{"compound": "In3Al3P2Sb4", "space_group": "P3m1", "system": "at 3 GPa", "method": "LDA", "volume [Å^3/atom]": 27.0}
{"compound": "FrNa2AsS4", "space_group": "I-42m", "system": "+0.75% biaxial strain in the (100) plane", "method": "SCAN", "volume [Å^3/atom]": 29.1}
{"compound": "monoclinic Ga3AlSb3As", "space_group": "Cm, monoclinic", "method": "r²SCAN", "volume [Å^3/atom]": 27.3}
{"compound": "tetragonal Ca4CoCuAg2N2", "space_group": "I4/mmm, tetragonal", "method": "SevenNet-l3i5 (machine-learned potential)", "volume [Å^3/atom]": 19.2}